Computed values

With GGA-PBE, we obtain for WMo2Si6 in C222, No. 21 a lowest optical phonon at the zone centre (negative if imaginary) of 168.3 cm⁻¹.

Calculations on ScInN2 in R-3m, No. 166 with GW (G₀W₀@PBEsol) yield a computed band gap of 3.0 eV.

With PW91, we obtain for TaNbCo6 in P-6m2, No. 187 (uniaxial strain ∥ [0001]: +2.4%) a density of states within about 0.2 eV of the Fermi level of 0.938 states/eV per atom.

With TPSS, we obtain for RhRu2Al6 in C2/m, No. 12 (15 GPa) (remark: doubtful) a density of states within about 0.2 eV of the Fermi level of 0.306 states/eV per atom.

With HSE, we obtain for HfAsI in P3m1 (+2% biaxial strain in the (0001) plane) (remark: doubtful: the step to a band edge, which was taken from another method's bands, may not hold here) a computed band gap of 2.0 eV.

With GGA-PBE, we obtain for MnP-type platinum silicide (biaxially strained by +3% in the (100) plane) a density of states within about 0.2 eV of the Fermi level of 0.257 states/eV per atom.

Calculations on Zr2Ti2CN3 in R-3m, No. 166 with MACE-MPA-0 (machine-learned potential) yield a bulk modulus of 258 GPa.

Calculations on SnGeSi2O8 in P1 with HSE06@PBE yield a computed smallest direct gap of 4.929 eV.

Calculations on Pb3SeTe2 in I4/mmm, No. 139 with PET-OMAD-S (machine-learned potential) yield a volume of 32 Å³ per atom.

With PBE+U, we obtain for NaLaMn2F8 in I422, No. 97 a largest spin moment on one atom of 4.680 μB.

Calculations on PbZnSSe in P3m1, No. 156 (uniaxial strain ∥ [0001]: +3%) with rev-vdW-DF2 yield a mean transverse strain of -0.112 %.

Calculations on CaBi3 in Pm-3m, No. 221 with rSCAN (remark: doubtful) yield a density of states within about 0.2 eV of the Fermi level of 0.443 states/eV per atom and a mean Fermi velocity of 10.15 10⁵ m/s.